DFT results

According to mBEEF, Cu5Al4 intermetallic (I4/mmm) (uniaxially strained by -3% along [100], zero transverse strain) has a DOS within ~0.2 eV of EF of 0.292 states/eV per atom.